r²SCAN ΔSCF on r²SCAN+rVV10 geometries predicts that a surface O atom (bonded to H and Si, and to Hf of the adsorbate; level with the adsorbate-free surface's top heavy atom) beside the adsorbed product of the step O-HfCl3* + glycol → O-HfCl2(OCH2CH2OH)* + HCl (earlier: HfCl4 binds at O-H and loses Cl as HCl) on (101) face of alpha-cristobalite SiO₂ carrying 4.9 hydroxyls per square nanometre as single silanols (coverage 0.61 per nm²) (remark: its lab check passed, but had no case like this; the product may have lower forms) has a BE(O 1s) relative to E_vac of the surface prior to adsorption (single-line experimental calibration) of 539.58 eV, an O 1s binding energy shift relative to the substrate peak of 1.61 eV, an O 1s BE shift from the substrate line (initial-state part only) of 1.45 eV and an O 1s final-state shift vs. the substrate line of 0.16 eV.
DFT-PBEsol predicts that the band of the C-C stretch of CH bonded to two C and Ru (mixed with the skeletal bend at Ru bonded to five C and three Si; the lower in wavenumber of 2 such; one mode per cell) at the reacting site after the step Si-H* + RuCp2 → Si-Ru(C5H5)* + CpH on H-passivated Si(100)-2×1 surface made up of H–Si–Si–H dimers (1.2 nm² cell) (remark: the product may have lower forms) has a bond length averaged over the stretching bonds of 1.435 angstrom.
HSE06 (partly with r²SCAN force constants) + T-matrix and Boltzmann transport predicts that the B_Ga defect in GaInO₄Zn (R3m) (ordered model, neutral, averaged over directions) (remark: the same calculation in r2SCAN missed its lab check; the real, disordered material conducts heat much less well) has a lattice thermal conductivity κ_L (300 K, 1e17 defects/cm³) of 25.4 W m⁻¹ K⁻¹, a lattice thermal conductivity at 300 K for a defect concentration of 1 × 10¹⁸ cm⁻³ of 25.3 W m⁻¹ K⁻¹, a κ_ph (T = 300 K, n_def = 1 × 10¹⁹ cm⁻³) of 24.8 W m⁻¹ K⁻¹, a phonon thermal conductivity at 300 K and a defect density of 1 × 10²⁰ cm⁻³ of 21.1 W m⁻¹ K⁻¹ and a lattice thermal conductivity κ_L (300 K, 1e21 defects/cm³) of 12.5 W m⁻¹ K⁻¹.
ωB97M-V//r²SCAN+rVV10 gives aniline adsorbed on bare anatase TiO2(101) (coverage 0.86 per nm², intact) an adsorption energy E_ads (negative = exothermic) of -1.55 eV.